{"compound": "Na4LiFeF8", "space_group": "#65", "method": "HSE06", "calculated band gap Eg [eV]": 5.11}
{"compound": "Cd8Te7Se", "space_group": "F-43m", "method": "GW (G0W0@r2SCAN)", "calculated band gap Eg [eV]": 1.60}
{"compound": "Sr3Al3Ge2SbO14", "space_group": "#150", "method": "HSE06", "calculated band gap Eg [eV]": 5.47}
{"compound": "SrAuScSe3", "space_group": "#11", "method": "HSE06", "calculated band gap Eg [eV]": 0.52}
{"compound": "LiNbSiO5", "space_group": "#15", "method": "HSE06", "calculated band gap Eg [eV]": 4.56}
{"compound": "Cs8At3Cl4", "space_group": "#12", "method": "r2SCAN+rVV10", "calculated band gap Eg [eV]": 0.00}
{"compound": "Ba4BiAsO", "space_group": "#107", "method": "HSE06", "calculated band gap Eg [eV]": 1.12}
{"compound": "Ag6SF5", "space_group": "C2/m", "method": "r2SCAN", "calculated band gap Eg [eV]": 0.00}
{"compound": "NaPbInCl6", "space_group": "#163", "method": "HSE06", "calculated band gap Eg [eV]": 4.06}
{"compound": "Ra3Sc4O9", "space_group": "#166", "method": "r2SCAN", "calculated band gap Eg [eV]": 4.06}
{"compound": "ScPtIn", "space_group": "Pnma", "method": "r2SCAN", "calculated band gap Eg [eV]": 0.00}
{"compound": "Rb4NaPu3O8", "space_group": "#166", "method": "HSE06", "calculated band gap Eg [eV]": 0.57}
{"compound": "RuRhGaGe", "space_group": "F-43m", "method": "HSE06", "calculated band gap Eg [eV]": 0.00}
{"compound": "C24H22N4O6", "space_group": "#2", "method": "HSE06", "calculated band gap Eg [eV]": 2.66}
{"compound": "Sc8P3Se4", "space_group": "#12", "method": "r2SCAN", "calculated band gap Eg [eV]": 0.00}
{"compound": "KCrF6", "space_group": "#148", "method": "HSE06", "calculated band gap Eg [eV]": 2.82}
{"compound": "TaFe4Sn", "space_group": "#216", "method": "r2SCAN", "calculated band gap Eg [eV]": 0.00}
{"compound": "Ni7Pt", "space_group": "#225", "method": "HSE06", "calculated band gap Eg [eV]": 0.00}
{"compound": "Li3UV2S6", "space_group": "#12", "method": "HSE06", "calculated band gap Eg [eV]": 1.36}
{"compound": "Ti4Pt2In5", "space_group": "P2/m", "method": "r2SCAN", "calculated band gap Eg [eV]": 0.00}
{"compound": "Rb3(AsF6)Cl2", "space_group": "#12", "method": "r2SCAN", "calculated band gap Eg [eV]": 4.04}
{"compound": "Sr2FeZrO6", "space_group": "#225", "method": "HSE06", "calculated band gap Eg [eV]": 0.00}
{"compound": "rhombohedral perovskite LaCrO3", "method": "GW (G0W0@r2SCAN)", "calculated band gap Eg [eV]": 3.76, "measured": "LaCrO3 (orthorhombic, Pnma): optical gap 3.4 eV (optical measurement)"}
{"compound": "C6H4Cl2N2NiO", "space_group": "P2/c", "method": "HSE06", "calculated band gap Eg [eV]": 2.46}
{"compound": "TiCu8", "space_group": "#139", "method": "r2SCAN", "calculated band gap Eg [eV]": 0.00}
{"compound": "Sr2Bi2O2Se3", "space_group": "C2/m", "method": "HSE06", "calculated band gap Eg [eV]": 1.69}
{"compound": "YMn2AlO2(BO3)2", "space_group": "Pc", "method": "HSE06", "calculated band gap Eg [eV]": 4.17}
{"compound": "NaCuIn2S4", "space_group": "#82", "method": "r2SCAN", "calculated band gap Eg [eV]": 0.88}
{"compound": "K2CrAs2", "space_group": "Ibam", "method": "HSE06", "calculated band gap Eg [eV]": 0.00}
{"compound": "Ag9BS6", "space_group": "P1", "method": "GW (G0W0@r2SCAN)", "calculated band gap Eg [eV]": 1.15}
{"compound": "InW4Se8", "space_group": "#216", "method": "HSE06", "calculated band gap Eg [eV]": 0.91}
{"compound": "CdI2-type VI2", "method": "GW (G0W0@r2SCAN)", "calculated band gap Eg [eV]": 3.24}